| Compound | Space group | Method | K_0 [GPa] |
|---|---|---|---|
| SrEuMg2Bi4 | Cmcm, No. 63 | PBEsol | 36 |